When PdPtSi2Zr [I-4m2, tetragonal] is calculated with PET-OMAD-S (machine-learned potential), the formation enthalpy is -0.91 eV/atom.
We ran r²SCAN on CoNi [P4/nmm, tetragonal] and found that its mean atomic volume is 10.6 Å3/atom.
When CuLiP2Sr2 [Pmm2, orthorhombic] (periodic 1/1 multilayer) is calculated with rMS-RPBEl, the mean atomic volume is 22.2 Å3/atom.
When AgAuO2 [P2_1/m, monoclinic] (periodic 2/2 multilayer) is calculated with sX-LDA, the energy at which optical absorption first reaches 10 per micrometre is 0.942 eV, the optical reflectivity at a wavelength of 589 nm is 34.33 %, the n(589 nm) is 3.111, the imaginary part of the refractive index at 589 nm is 1.432, the n(193 nm) is 1.994 and the imaginary part of the refractive index at 193 nm is 1.361.
When Ge4MoV [Cmmm, orthorhombic] (periodic 1/1 multilayer) is calculated with PBEsol, the formation enthalpy is -0.23 eV/atom.
When B2TiV [P2_1/c, monoclinic] (periodic 2/2 multilayer) is calculated with LAK, the density of states N(E) averaged over approximately EF ± 0.4 eV is 0.390 states/eV per atom.
We ran PET-OMat-S (machine-learned potential) on Ir2TaV [P4/mmm, tetragonal] (periodic 2/2 multilayer) and found that its formation enthalpy is -0.54 eV/atom.
We ran PBEsol on IrSeSn [P2_1/c, monoclinic] and found that its me* is 2.74 m_e.
When ordered Sr0.5Ca0.5NbO3 [P4/mmm, tetragonal] (periodic 2/2 multilayer) is calculated with TASK, the density of states N(E) averaged over approximately EF ± 0.4 eV is 0.241 states/eV per atom.
We ran HSE06 on BaHInSn [P3m1, trigonal] and found that its computed electronic band gap is 0.93 eV.
We ran r²SCAN on ordered Mg0.5Zn1.5CoSn0.5Si0.5 [P3m1, trigonal] (periodic 2/2 multilayer) and found that its formation enthalpy is -0.02 eV/atom.
When AlCr2Fe [Immm, orthorhombic] is calculated with SevenNet-0 (machine-learned potential), the formation enthalpy is -0.20 eV/atom.